Simulation summary

Compound & Case & Functional & Remark & Result \\
\hline
bilayer of H-WSeTe (Te-W-Se from the bottom) on H-WSeTe (Se-W-Te from the bottom) midway between AbA BcB and AbA CaC stacking & stacking listed bottom to top, anions in uppercase & r2SCAN+rVV10 & not checked against measurements & relative stacking energy (AbA BcB set to zero) 14.12 meV per unit cell; interlayer spacing d (between the facing atomic planes) 3.800 Å \\
bilayer of H-WSTe (Te-W-S from the bottom) on H-WSTe (S-W-Te from the bottom) in AbA AbA stacking & stacking listed bottom to top, anions in uppercase & HSE06-D3(BJ) on r2SCAN+rVV10 geometries & not checked against measurements; sensitive to the layer spacing, which this method didn't relax & relative stacking energy (AbA BcB set to zero) 142.64 meV per unit cell \\
bilayer of H-MoSeTe (Te-Mo-Se from the bottom) on H-MoSeTe (Se-Mo-Te from the bottom) with its upper layer shifted 5/12 of the cell's long diagonal from AbA AbA stacking & sites lettered from the bottom, anions in capitals, AbA BcB is at 1/3 & r2SCAN+rVV10 & not checked against measurements & relative stacking energy (AbA BcB set to zero) 8.19 meV per unit cell; interlayer spacing d (between the facing atomic planes) 3.735 Å; electrostatic potential step Δφ across the slab (vacuum above minus below) -19.0 mV \\